Computed values

Q: What does SCAN give for rhombohedral ordered Ga$_{0.5}$Al$_{0.5}$ScO$_3$ (R3, no. 146) (remark: doubtful: it includes the strain energy of another functional's geometry)?
A: The alloy formation enthalpy from the R3 parent compounds GaAl$_3$O$_6$ and GaSc$_3$O$_6$ is 18.30 meV/atom.